Simulation summary

DFT (r2SCAN) predicts that La3RuZn2 (space group P4/mmm) has a volume of 25.2 Å³/atom.
DFT (r2SCAN) predicts that Ta2W5 (space group I4/mmm) has a volume of 16.4 Å³/atom.
vdW-DF2 gives ordered Al0.5In0.5N (space group Pmn21) a volume of 14.0 Å³/atom.
MACE-MPA-0 (machine-learned potential) gives CdLaYZn (space group P4mm) a volume of 26.5 Å³/atom.